DFT results

Within r²SCAN+rVV10 on rescaled rev-vdW-DF2 geometries, Ti in place of one W atom 4.4 Å below the W(110) surface (remark: the same calculation in rev-vdW-DF2 missed its lab check on pure metals) is found to have an energy to replace one tungsten atom with titanium using the elemental solids as reservoirs of -0.85 eV. the H-transfer step from adsorbed CNH to the Ru(10-15) surface, CNH* → CN* + H* was studied in optB88-vdW//rev-vdW-DF2 (remark: the same calculation in rev-vdW-DF2 missed its lab check), where its E$_{a}$ from the adsorbed reactant equals 1.14 eV.